Simulation summary

ZnTe (F-43m), H on Te's site, charge +1, H relaxed off the site, like an interstitial beside a vacancy, no free-carrier scattering, 1e20 defects/cm³, 300 K, relaxation-time approximation by r2SCAN + T-matrix and Boltzmann transport (remark: this method missed its lab check on dopants that give free carriers; the defect's scattering is probably a little low) -> phonon frequency f_50 at 50% of the accumulated κph 0.84 THz, phonon MFP at 50% thermal conductivity accumulation 190 nm
cubic InP (F-43m), P self-interstitial, charge +1, Cs symmetry, local vibrational mode: the 7th highest of 7 found about its light atoms, in a phonon gap by r2SCAN (remark: its lab check passed, but had no case like this) -> harmonic frequency ω 196 cm⁻¹
Mo3Si (Pm-3n), neutral missing Mo atom, chemical potentials bounded by the elemental phases or spontaneous vacancy formation, competing compounds not considered by PBEsol on r2SCAN geometries (remark: not checked against measurements) -> formation energy under Mo-rich conditions 2.33 eV, formation energy under Si-rich conditions 1.83 eV
amorphous HfO2 bearing 6.7 OH groups per square nanometer, surface Hf atom (bonded to 7 O, and to Si of the adsorbate; 3.3 Å below the adsorbate-free surface's top heavy atom) beside intact adsorbed SiH2, coverage 0.84 × 10¹⁴ cm⁻² by r2SCAN on r2SCAN+rVV10 geometries (remark: one small patch, and a learned potential made the glass; at best metastable, as a reacted form is lower; a bond of the surface opens) -> ground-state partial charge on Hf from Bader analysis 2.44 e, Bader atomic charge q(Hf) in the core-hole final state, hole charge counted 2.38 e
hafnon (HfSiO4), substitutional La on the Hf site paired with substitutional F on the O site, charge -1, spin 1/2, about Cs symmetry, nucleus: Hf with 7 O at 2.07 to 2.22 Å and 1 F at 2.37 Å, 3.31 Å from the atom with the most spin by DD-PBE0 on HSE06 geometries (remark: this charge is never the stable one; the isotropic part lacks core polarization) -> Hf-177 isotropic HFCC 13.4 MHz, dipolar ¹⁷⁷Hf hyperfine coupling constant T (A∥ = a_iso + 2T) 1.17 MHz
m-ZrO2, Zr self-interstitial, μ_tot(q = +1) = 1 μB, μ_tot(q = 0) = 0 μB by HISS (remark: such values missed their lab check) -> photon energy of vertical emission on electron capture at charge +1, if radiative 0.13 eV, E_opt (vertical), electron photoionization to the conduction band from charge 0 1.43 eV
perovskite BaTiO3 with 1 Ba replaced by Sr and 1 Ti by Hf in a supercell of 8 formula units, one quasi-random atomic arrangement, vanishing stress tensor, symmetry R3m, pseudo-cubic axes a, b, c from shortest to longest by PBEsol on r2SCAN+rVV10 geometries (remark: not checked against measurements) -> average Born effective charge of Ba along the a axis 2.79 e, mean Born charge of barium in the b direction 2.79 e, mean cc component of the Born effective charge tensor of Ba 2.79 e, average Born effective charge of Sr along the a axis 2.59 e, mean Born charge of strontium in the b direction 2.59 e, mean cc component of the Born effective charge tensor of Sr 2.59 e
non-crystalline Ga-Zn oxide of metal composition Ga:Zn = 2:1, Zn atom (bonded to 5 O; to 6 O without the defect; 3.83 Å from the defect) at an O vacancy (charge 0; the missing O was bonded to 2 Ga and 2 Zn; nearest metals Zn at 2.1 Å, Ga at 2.2 Å, Ga at 2.2 Å, Zn at 2.3 Å and Ga at 3.5 Å) by r2SCAN (remark: not checked against measurements; a learned potential made the glass; with the core hole its sign may differ) -> initial-state Zn 1s core-level binding energy shift relative to the Zn average in the defect-free film 0.16 eV, Zn 1s binding energy shift in the initial-state approximation, relative to the same atom without the defect 0.14 eV
β-Si3N4(0001) with 6.0 NH2 and 6.0 NH per nm², etch step (*N)2(*NH)SiCl + HCl(g) + H2O(g) → (*N)(*NH)SiCl2 + *NH + H2O(g) (HCl breaking the Si-N back bond (to *N), with H2O as the proton's relay), 1.50 nm² cell by r2SCAN+rVV10 (remark: not checked against measurements) -> ΣE(isolated products) − ΣE(isolated reactants) 1.91 eV, rxn energy (sep. reactants → sep. products, best site found) 0.72 eV, energy change on forming the adsorbed products from the separated reactants 1.39 eV
zinc-blende GaAs (F-43m), Cu on Ga's site next to Ga on As's site, in its lowest form at each charge by HSE06 (remark: the spin is unsure) -> V_rel (q = 0) 3.9 Å³, minimum dE_f/dε over defect orientations for biaxial tensile strain in the (001) plane, charge state 0 -42 meV/%, maximum dE_f/dε over defect orientations for biaxial tensile strain in the (001) plane, charge state 0 -9 meV/%, rate of change of the formation energy with uniaxial-stress tensile strain along [110], q = 0, lowest value over orientations -83 meV/%, strain derivative of the defect formation energy for uniaxial stress along [110] (tensile strain positive), charge state 0, maximum over defect orientations 42 meV/%
wurtzite AlN, N self-interstitial paired with substitutional Sc on the Al site, charge -3, Cs symmetry, local vibrational mode: the 2nd highest of 3, mostly of atoms other than the defect's N by RPBE at r2SCAN's lattice -> harmonic wavenumber for a supercell of 72 lattice sites with single-k-point sampling 1025 cm⁻¹
(101)-oriented alpha-cristobalite SiO2 with 4.9 Q3 Si-OH surface sites per nm², band of the symmetric Si-O stretch of O bonded to C and Si (mixed with the skeletal bend at Si bonded to C and three O; one mode per cell) at the reacting site after the step O-H* + Si(nPr)(OMe)3 → O-Si(nPr)(OMe)2* + MeOH, lateral cell size 1.6 nm² by rev-vdW-DF2 (remark: not checked against measurements; the product may have lower forms) -> infrared intensity I⊥ (per cell, field perpendicular to the surface plane) 20 km/mol
MoF6* dissociation into MoF5* and F* on the Si-terminated (112) surface of tetragonal MoSi2 with 19.4 preadsorbed Mo atoms per nm², simulation cell of 1.24 nm² in the surface plane by RPBE//rev-vdW-DF2 (remark: an adsorbed state may be short-lived; further bonds break past the saddle) -> forward barrier Ea,fwd, referenced to the adsorbed reactant 0.01 eV
intermediate formed during Sc–O scission of the Sc2O3 model cluster Sc(OH)2(H2O)-OSc(OH)2(H2O) by aqueous HCl, 3 further explicit waters, etchant at 1 mol/L, its parts already together, a path on which the metal first binds the new group; at this point: with the bond whole and a new group other than water on the metal by B3LYP-D4/C-PCM -> new bond–leaving group bond angle 165 °
beta-Ga2O3, substitutional Sn on the Ga site paired with substitutional C on the O site, charge 0, spin 1/2, on the Ga site with 6 O at a mean 2.00 Å and the O site with 3 Ga at a mean 1.87 Å, about Cs symmetry, nucleus: Ga with 3 O at 1.86 to 1.89 Å and 1 C at 1.87 Å, 1.87 Å from the atom with the most spin, mean of 2 alike by HSE06 (remark: this charge is never the stable one) -> ⁶⁹Ga quadrupolar coupling constant CQ -39.2 MHz, asymmetry parameter η 0.50, N↑ − N↓ in the atom's Voronoi cell 0.011 electrons, s-orbital spin population in the atom's PAW sphere -0.009 electrons, p-projected spin magnetization within the atom's PAW sphere -0.004 electrons, d-orbital spin population in the atom's PAW sphere 0.014 electrons
bilayer of GaSe-type GaInS2 (S-Ga-In-S from the bottom) on SnSe2 sliding from AbC AbbA to AbC BccB stacking, stacking written from the bottom layer up, anion sites capitalized, lattice mismatch fully accommodated by strain by HSE06-D3(BJ) on r2SCAN+rVV10 geometries (remark: not checked against measurements) -> electrostatic potential step change (top − bottom, in vacuum) -0.7 mV, out-of-plane 2D switchable polarisation (magnitude of ΔPz/2) 0.003 pC/m
MoN (Pnma), substitutional In on the N site, chemical potentials bounded by the elemental phases or spontaneous vacancy formation, competing compounds not considered by RPBE on r2SCAN geometries (remark: not checked against measurements; the perfect host can distort, which makes this less sure) -> solution energy of In under Mo-rich conditions, relative to bulk In 8.08 eV, solution energy of In under N-rich conditions, relative to bulk In 8.52 eV
a (110) superlattice of perovskite SrTiO3 and SrZrO3, 2 and 2 cation planes in turn, stress-free, space group Pc by r2SCAN+rVV10 (remark: not checked against measurements) -> effective coordination number (ECoN) of Ti 5.4, largest titanium shift from the ideal position 0.17 Å, ⟨Zr–X⟩ bond length 2.078 Å, smallest nearest-neighbor distance around Zr 2.056 Å, effective coordination number (ECoN) of Zr 6, largest zirconium shift from the ideal position 0.06 Å
non-crystalline In-Ga oxide of metal composition In:Ga = 1:2, O atom (bonded to 4 Ga at 1.95 to 2.12 Å), melt-quench model no. 5, without defects by r2SCAN with semicore states (remark: such values missed their lab check; a learned potential made the glass; the sign means little, as η is near 1) -> ¹⁷O C_Q -2.84 MHz
aqueous cleavage of the Si-As bond of SiF3-AsH2 (a cluster model of arsenic-doped silicon) by F⁻, 3 additional explicit water molecules, 1 M etchant, associative mechanism by ωB97M-V/C-PCM//B3LYP-D4 (remark: this method missed its lab check) -> maximum Gibbs energy rise from the reactants or any minimum to a later transition state at 25 °C 56.5 kJ/mol, log10 of the Eyring rate constant per bond (s⁻¹) at 25 °C and 1 M etchant 2.9
short-circuited TiN(111)/Pca2_1-ZrO2(001)/TiN(111) heterostructure with each electrode terminated by its Ti plane, 8 cation planes thick, rock-salt TiN strained to fit the film, abrupt single-domain model, polarization counted from cubic fluorite, with 1/2 O added and 1/2 H added for each outermost cation at its top interface, polarized toward the top interface by spin-polarized r2SCAN+rVV10 on geometries relaxed without spin (remark: not checked against measurements; includes any change in the interface's reconstruction) -> uncorrected OH incorporation energy at the interface, relative to the stoichiometric interface and to O2 and H2 at 0 K -6.43 eV per OH added
ordered AlSb0.75As0.25 (P-43m), substitutional Se on the As site, ordered compound, μi set to the pure elements by rev-vdW-DF2 with HSE06 band edges (remark: not checked against measurements) -> defect formation energy at mid-gap -0.13 eV, preferred defect charge q with the electron chemical potential at mid-gap 1 e
Ti-doped polar orthorhombic Hf0.5Zr0.5O2 (Pca2₁) with Ti on 12.5% of cation sites, coherent with the (111) plane of the polar phase at -2% biaxial strain, in its own most stable orientation, one SQS supercell (Hf14Zr14Ti4O64) by r2SCAN+rVV10 -> O effective coordination number 3.4, mean interatomic distance from O to its bonded neighbors 2.103 Å
Si–Ge oxidation by HO2⁻(aq) in SiGe modeled as the SiH2(GeH3)-GeH3 cluster, 1 additional explicit water molecule(s), etchant 1 mol/L, stepwise oxidation by LC-ωPBE-D3(BJ)/SMD//B3LYP-D4 (remark: this method missed its lab check; with so few waters the barrier may be far off; ωB97M-V's barriers for Ge and SiGe are far above those from measured etch rates) -> maximum Gibbs energy rise from the reactants or any minimum to a later transition state at 25 °C 63.3 kJ/mol, log10 of the Eyring rate constant per bond (s⁻¹) at 25 °C and 1 M etchant 1.7